First-principles data

MgPdTeO₆ (#149)
functional: DFT (r2SCAN)
bulk modulus K: 132 GPa

Mg₂Sc₂Zr₆C₃N₇ (#47)
functional: DFT (r2SCAN)
bulk modulus K: 216 GPa

NiZn₂ (#35)
functional: DFT (r2SCAN)
bulk modulus K: 141 GPa

Ta₄Ru (#87)
functional: DFT (r2SCAN)
bulk modulus K: 230 GPa

In4GeTe4 (P-3m1)
functional: r2SCAN+rVV10
bulk modulus K: 25 GPa

CrB-type CaSi
functional: DFT (r2SCAN)
bulk modulus K: 57 GPa

Lu3Au3Sb4 (R3m)
functional: DFT (r2SCAN)
bulk modulus K: 54 GPa

NaLaCo₂O₅ (#62)
functional: r2SCAN+U
bulk modulus K: 156 GPa